amorphous InGaZnO4, O atom (bonded to 2 In and 1 Ga; 2.86 Å from the defect) at an O vacancy holding one H (charge +1; as H on metal; the missing O was bonded to 2 Ga and 1 Zn; nearest metals Ga at 1.8 Å, Zn at 2.0 Å, Ga at 2.8 Å, In at 2.9 Å and In at 3.4 Å)
functional: LAK on r²SCAN geometries
remark: such values missed their lab check; a learned potential made the glass; includes a lasting rearrangement of the glass
quadrupole coupling C_Q of ¹⁷O: 4.85 MHz

amorphous In-Ga-Zn oxide (In:Ga:Zn = 3:1:2), O atom (bonded to 2 In and 1 Zn; 3.32 Å from the defect) at interstitial H (charge -1; as a hydroxyl; nearest metals Zn at 2.3 Å, Ga at 2.4 Å, Zn at 2.7 Å, In at 2.8 Å and Ga at 2.8 Å)
functional: DFT (r2SCAN)
remark: such values missed their lab check; a learned potential made the glass; it may ionize in a larger cell; metals trap two of the electrons, and in HSE06 such forms are almost never as stable as charge +1; includes a lasting rearrangement of the glass
quadrupole coupling C_Q of ¹⁷O: 5.31 MHz
field-gradient asymmetry η: 0.51